Calculated properties

When Rb₂HfClBr₅ [I4mm] is calculated with DFT-PBEsol, the formation energy is -1.83 eV/atom.
When Zr₂Ir [I4/mcm] is calculated with PET-OMAD-S (machine-learned potential), the formation energy is -0.66 eV/atom.
When Mg₃Pt₂Ga₄ [C2/m] is calculated with OFR2 (remark: doubtful: it includes the strain energy of another functional's geometry), the formation energy is -0.55 eV/atom.
We ran MACE-MPA-0 (machine-learned potential) on Tl₂Ni₃Se₄ [Fmmm] and found that its formation energy is -0.31 eV/atom.
When ScInAl₂N₄ [P3m1] is calculated with DFT-r2SCAN (remark: doubtful: it includes the strain energy of another functional's geometry), the formation energy is -1.18 eV/atom.
When Ag₂CdS₂ [P2₁/c] is calculated with DFT-r2SCAN, the formation energy is -0.30 eV/atom.
We ran DFT-HSE06 on ZrTeSe [P-3m1] (remark: doubtful: it includes the strain energy of another functional's geometry) and found that its formation energy is -1.30 eV/atom.
When Ba₄CuAuSi₆ [Fmm2] is calculated with DFT-HSE06, the formation energy is -0.53 eV/atom.
When Al₃Se₄ [R-3m] is calculated with r2SCAN+D3(BJ), the formation energy is -0.83 eV/atom.
When ErSc₂Ga₄ [I4/mmm] is calculated with DFT-r2SCAN (remark: doubtful: it includes the strain energy of another functional's geometry), the formation energy is -0.65 eV/atom.
When Sr2SiS4 [Ama2] is calculated with DFT (LDA) (remark: doubtful: it includes the strain energy of another functional's geometry), the formation energy is -1.69 eV/atom.
When TaNi2 [Fd-3m] is calculated with vdW-DF-cx (remark: doubtful: it includes the strain energy of another functional's geometry), the formation energy is -0.27 eV/atom.
When CaInSn4 [Immm] is calculated with vdW-DF2 (remark: doubtful: it includes the strain energy of another functional's geometry), the formation energy is -0.07 eV/atom.
When ordered AlAs₀.₃₇₅Sb₀.₆₂₅ [R3m] (R3m order with 12% unlike pairs) is calculated with DFT-HSE06, the formation energy is -0.38 eV/atom.
When WPt₄ [I4/m] is calculated with SevenNet-l3i5 (machine-learned potential), the formation energy is -0.31 eV/atom.
When Sc₄FePt [P4/mmm] is calculated with WC (remark: doubtful: it includes the strain energy of another functional's geometry), the formation energy is -0.44 eV/atom.
When Ba₂SrCdTe₄ [P2/m] is calculated with DFT (LDA), the formation energy is -1.41 eV/atom.
When In₂B₃P₄Sb [Cm] is calculated with DFT-PBEsol, the formation energy is 0.04 eV/atom.
We ran DFT (LDA) on TaPd₇ [Fm-3m] (remark: doubtful: it includes the strain energy of another functional's geometry) and found that its formation energy is -0.26 eV/atom.
We ran DFT-PBEsol on Co₃Cu₃Sb₂ [Amm2] and found that its formation energy is 0.09 eV/atom.
When TaCo₃ [I4/mmm] is calculated with PET-OMat-S (machine-learned potential), the formation energy is -0.16 eV/atom.
We ran PET-OMAD-S+D3(BJ) (machine-learned potential) on Mg₂Cd₂ZnS₅ [P1] (P1 order with 55% unlike pairs) and found that its formation energy is -1.03 eV/atom.
When Li2HgGeTe2S2 [C2] is calculated with DFT-PBEsol, the formation energy is -0.55 eV/atom.
We ran DFT (LDA) on Al₂P₄N₃As₃ [Amm2] (remark: doubtful: it includes the strain energy of another functional's geometry) and found that its formation energy is -0.02 eV/atom.
When FeCo₃Ni [Pmm2] is calculated with DFT-PBEsol (remark: not the ground state), the formation energy is 0.07 eV/atom.
We ran DFT-PBEsol on Mg2HfSbO6 [R3] and found that its formation energy is -2.57 eV/atom.
We ran DFT-PBEsol on AgCd₂GaO₄ [Aem2] and found that its formation energy is -1.09 eV/atom.
We ran DFT-r2SCAN on YAl5B2N8 [P3m1] and found that its formation energy is -1.20 eV/atom.
We ran DFT-r2SCAN on Mn₃Al [P4/mmm] (remark: doubtful: a missing or small moment may come from starting with too little spin, or none) and found that its formation energy is 0.20 eV/atom.
When Zr₂NiAu₃ [P4mm] is calculated with DFT-r2SCAN, the formation energy is -0.60 eV/atom.
We ran DFT-HSE06 on FeCo₃Ag [Cmcm] (remark: doubtful: it includes the strain energy of another functional's geometry) and found that its formation energy is 0.17 eV/atom.
We ran DFT-HSE06 on CaNi₂Pd₂Al₆ [Amm2] (remark: doubtful: it includes the strain energy of another functional's geometry) and found that its formation energy is -0.70 eV/atom.